DFT results

At the DFT (PBEsol) level, the (10-10) surface of YPo (Fm-3m, no. 225) (thickness t = 5.1 Å) shows an ionization potential of 3.57 eV.
At the PET-OMat-S (machine-learned potential) level, a neutral Zr vacancy (next to 3 C and 3 N) in Zr3NbC2N2 (P-6m2) (32-atom cell, from the pure elements) shows a formation energy of 5.68 eV.
According to r2SCAN meta-GGA, a neutral Bi antisite on the Au site (Bi_{Au}) in Pd3AuBi2Sb6 (palladium gold bismuth antimonide) (R-3, no. 148) (48-atom simulation cell) has a mean outward shift of the defect site's first shell of neighbours of 0.231 Å and a largest shift of a host atom of 0.232 Å.
At the HISS level, SnGe14Si (P3m1, no. 156) shows a calculated widest gap near the Fermi level of 0.232 eV and a calculated gap between filled and empty levels of 0.232 eV.